First-principles data

monoclinic AmPuAl₂O₆ (space group Cm) by r2SCAN meta-GGA -> energy of formation -3.37 eV/atom
orthorhombic TiCsI₂Cl (space group Cmcm) by HSE06 hybrid DFT -> calculated least direct gap 2.73 eV, calculated band gap with spin-orbit coupling 2.65 eV